First-principles data

| Formula | Symmetry | Theory | Result |
|---|---|---|---|
| tetragonal SrLa2Pt2 | P4/mbm, #127 | DFT-PBE | density ρ 8.96 g/cc; E_coh 5.10 eV/atom; density of states at the Fermi level 0.85 per eV per atom |
| hexagonal LiScBr2 | P63/mmc, #194 | DFT-r2SCAN | density ρ 4.25 g/cc; decomposition energy ΔEd (compound minus competing phases) 246 meV atom⁻¹; E_coh 3.37 eV/atom |
| cubic MgHfIrIn | F-43m, #216 | optB86b-vdW | density ρ 12.00 g/cc |
| tetragonal Rb2TlInTe4 | I-4, #82 | r2SCAN+rVV10 | density ρ 5.05 g/cc; decomposition energy ΔEd (compound minus competing phases) 76 meV atom⁻¹ |
| Y2Te3 | Pnma | r2SCAN+rVV10 | density ρ 5.79 g/cc; decomposition energy ΔEd (compound minus competing phases) 44 meV atom⁻¹; E_coh 4.88 eV/atom |
| cubic Li2NiGa | F-43m, #216 | DFT-r2SCAN | density ρ 4.77 g/cc; E_coh 2.92 eV/atom; density of states at the Fermi level 0.43 per eV per atom |
| hexagonal LiBaSb | P-6m2, #187 | DFT-PBE | density ρ 4.57 g/cc; decomposition energy ΔEd (compound minus competing phases) 46 meV atom⁻¹; E_coh 2.98 eV/atom |
| tetragonal Tl5AuI4 | P4/m, #83 | r2SCAN+rVV10 | density ρ 8.42 g/cc; decomposition energy ΔEd (compound minus competing phases) 91 meV atom⁻¹; E_coh 2.64 eV/atom |
| cubic AgTe3 | Im-3m, #229 | HSEsol | density ρ 7.46 g/cc; decomposition energy ΔEd (compound minus competing phases) 13 meV atom⁻¹ |
| tetragonal Rb2SrS4 | I-42d, #122 | DFT-r2SCAN | density ρ 2.91 g/cc; decomposition energy ΔEd (compound minus competing phases) 50 meV atom⁻¹; E_coh 3.49 eV/atom |
| tetragonal Np2Pt2In | P4/mbm, #127 | DFT-PBE | density ρ 14.47 g/cc; decomposition energy ΔEd (compound minus competing phases) -40 meV atom⁻¹; E_coh 5.25 eV/atom; density of states at the Fermi level 1.87 per eV per atom |
| hexagonal Li2Nb2CN2 | P63mc, #186 | DFT-r2SCAN | density ρ 5.78 g/cc; E_coh 5.66 eV/atom; density of states at the Fermi level 0.04 per eV per atom |